Computed values

Crystal & System & Functional & Remark & Gibbs energy of the reactant complex relative to the separated reactants (25 °C) [kJ/mol] & Gibbs energy of the first transition state relative to the separated reactants (Si-F forms, 25 °C) [kJ/mol] & Gibbs energy of the intermediate relative to the separated reactants (adduct, 25 °C) [kJ/mol] & Gibbs energy of the second transition state relative to the separated reactants (Si-N breaks, 25 °C) [kJ/mol] & Gibbs energy of the product complex relative to the separated reactants (25 °C) [kJ/mol] \\
\hline
HF$_2$⁻-mediated Si–N bond breaking in the Si(NH$_2$)$_3$-NH$_2$ cluster model of silicon nitride in water & 6 further explicit waters, etchant at 1 mol/L, associative path & ωB97M-V/C-PCM//B3LYP-D4 & this method missed its lab check & 20.3 & 39.9 & -16.8 & 3.5 & -29.9 \\